{"formula": "MgCuSbSe3", "sg": "#11", "xc": "r2SCAN", "avg. Bader charge (Cu) [e]": 0.32, "avg. Bader charge (Mg) [e]": 1.66, "avg. Bader charge (Sb) [e]": 1.01, "avg. Bader charge (Se) [e]": -1.00}
{"formula": "IrRh2ScB", "sg": "#123", "xc": "r2SCAN", "elastic tensor component C11 [GPa]": 432, "elastic tensor component C12 [GPa]": 114, "elastic tensor component C13 [GPa]": 119, "elastic tensor component C33 [GPa]": 487, "elastic tensor component C44 [GPa]": 92.1, "elastic tensor component C66 [GPa]": 78.2}
{"formula": "SnAlHf4C2", "sg": "#187", "xc": "r2SCAN", "elastic tensor component C11 [GPa]": 292, "elastic tensor component C12 [GPa]": 70.7, "elastic tensor component C13 [GPa]": 80.7, "elastic tensor component C33 [GPa]": 275, "elastic tensor component C44 [GPa]": 108}
{"formula": "Sn2K", "sg": "#194", "xc": "r2SCAN", "calculated band gap including spin-orbit coupling [eV]": 0.00}